{"compound": "Y2MgRh4As3", "space_group": "P-4m2", "method": "r²SCAN", "mean Bader charge (Y) [e]": 1.78, "mean Bader charge (Mg) [e]": 1.58, "mean Bader charge (Rh) [e]": -0.86, "mean Bader charge (As) [e]": -0.56}
{"compound": "Na₂BeGeCl₆", "space_group": "R3", "method": "r2SCAN+rVV10", "mean Bader charge (Na) [e]": 0.89, "mean Bader charge (Be) [e]": 1.72, "mean Bader charge (Ge) [e]": 1.14, "mean Bader charge (Cl) [e]": -0.77}
{"compound": "Cu₂PS₅", "space_group": "P1", "method": "r2SCAN+rVV10", "mean Bader charge (Cu) [e]": 0.63, "mean Bader charge (P) [e]": 1.53, "mean Bader charge (S) [e]": -0.56}
{"compound": "Sr6Ga2RuO12", "space_group": "C2/m", "method": "r²SCAN", "mean Bader charge (Sr) [e]": 1.60, "mean Bader charge (Ga) [e]": 1.99, "mean Bader charge (Ru) [e]": 2.18, "mean Bader charge (O) [e]": -1.31}
{"compound": "Li₃AuHg₂In₃", "space_group": "P6̄2m", "method": "r²SCAN", "mean Bader charge (Li) [e]": 0.88, "mean Bader charge (Au) [e]": -1.13, "mean Bader charge (Hg) [e]": -0.92, "mean Bader charge (In) [e]": 0.11}
{"compound": "Ag₂NCl₃", "space_group": "C2/m", "method": "r2SCAN+rVV10", "mean Bader charge (Ag) [e]": 0.76, "mean Bader charge (N) [e]": -0.01, "mean Bader charge (Cl) [e]": -0.50}
{"compound": "Ca₂MgIrO₆", "space_group": "C2/m", "method": "r²SCAN", "mean Bader charge (Ca) [e]": 1.62, "mean Bader charge (Mg) [e]": 1.76, "mean Bader charge (Ir) [e]": 2.29, "mean Bader charge (O) [e]": -1.21}
{"compound": "Rb₄AgAuP₂", "space_group": "C2/m", "method": "r2SCAN+rVV10", "mean Bader charge (Rb) [e]": 0.73, "mean Bader charge (Ag) [e]": -0.16, "mean Bader charge (Au) [e]": -0.55, "mean Bader charge (P) [e]": -1.11}
{"compound": "Sr₂PdAu₂", "space_group": "C2/m", "method": "r²SCAN", "mean Bader charge (Sr) [e]": 1.41, "mean Bader charge (Pd) [e]": -0.76, "mean Bader charge (Au) [e]": -1.03}
{"compound": "Mg₃AgZn₈", "space_group": "P3m1", "method": "r²SCAN", "mean Bader charge (Mg) [e]": 1.57, "mean Bader charge (Ag) [e]": -0.42, "mean Bader charge (Zn) [e]": -0.54}
{"compound": "Np₂Pd₂In", "space_group": "P4/mbm", "method": "r²SCAN", "mean Bader charge (Np) [e]": 1.35, "mean Bader charge (Pd) [e]": -1.16, "mean Bader charge (In) [e]": -0.38}
{"compound": "C₇H₇BO₃", "space_group": "C2/c", "method": "r2SCAN+rVV10", "mean Bader charge (C) [e]": 0.02, "mean Bader charge (H) [e]": 0.23, "mean Bader charge (B) [e]": 2.30, "mean Bader charge (O) [e]": -1.37}
{"compound": "La3SbP", "space_group": "Pnma", "method": "r2SCAN+rVV10", "mean Bader charge (La) [e]": 1.23, "mean Bader charge (Sb) [e]": -1.80, "mean Bader charge (P) [e]": -1.90}
{"compound": "K₂Mg₃GeAs₄", "space_group": "C222", "method": "r2SCAN+rVV10", "mean Bader charge (K) [e]": 0.81, "mean Bader charge (Mg) [e]": 1.59, "mean Bader charge (Ge) [e]": 0.29, "mean Bader charge (As) [e]": -1.67}
{"compound": "IrPtIn₂", "space_group": "P4/mmm", "method": "r²SCAN", "mean Bader charge (Ir) [e]": -0.93, "mean Bader charge (Pt) [e]": -0.83, "mean Bader charge (In) [e]": 0.88}
{"compound": "Nb₁₄AlSn", "space_group": "P4/mmm", "method": "r²SCAN", "mean Bader charge (Nb) [e]": 0.08, "mean Bader charge (Al) [e]": -0.22, "mean Bader charge (Sn) [e]": -0.92}
{"compound": "Cs₂CuZnCl₆", "space_group": "I4/mmm", "method": "r2SCAN+U+rVV10", "mean Bader charge (Cs) [e]": 0.87, "mean Bader charge (Cu) [e]": 1.00, "mean Bader charge (Zn) [e]": 1.21, "mean Bader charge (Cl) [e]": -0.66}
{"compound": "WNiPt₃", "space_group": "C2/c", "method": "r²SCAN", "mean Bader charge (W) [e]": 1.32, "mean Bader charge (Ni) [e]": 0.20, "mean Bader charge (Pt) [e]": -0.50}
{"compound": "Sr₂P₄O₁₂·6H₂O", "space_group": "P1̄", "method": "r²SCAN", "mean Bader charge (Sr) [e]": 1.73, "mean Bader charge (H) [e]": 0.62, "mean Bader charge (P) [e]": 3.86, "mean Bader charge (O) [e]": -1.47}
{"compound": "BaMnSb₂", "space_group": "I4/mmm", "method": "r2SCAN+rVV10", "mean Bader charge (Ba) [e]": 1.28, "mean Bader charge (Mn) [e]": 0.65, "mean Bader charge (Sb) [e]": -0.97}
{"compound": "(O₂)Bi₂F₇", "space_group": "C2/m", "method": "r2SCAN+rVV10", "mean Bader charge (Bi) [e]": 2.39, "mean Bader charge (O) [e]": 0.09, "mean Bader charge (F) [e]": -0.71}
{"compound": "albite (NaAlSi₃O₈)", "method": "r²SCAN", "mean Bader charge (Na) [e]": 0.91, "mean Bader charge (Al) [e]": 2.58, "mean Bader charge (Si) [e]": 3.35, "mean Bader charge (O) [e]": -1.69}
{"compound": "NiZr3S6", "space_group": "R-3", "method": "r²SCAN", "mean Bader charge (Ni) [e]": 0.67, "mean Bader charge (Zr) [e]": 2.05, "mean Bader charge (S) [e]": -1.14}
{"compound": "KLiTmF₅", "space_group": "P2₁/c", "method": "r²SCAN", "mean Bader charge (K) [e]": 0.89, "mean Bader charge (Li) [e]": 0.91, "mean Bader charge (Tm) [e]": 2.37, "mean Bader charge (F) [e]": -0.84}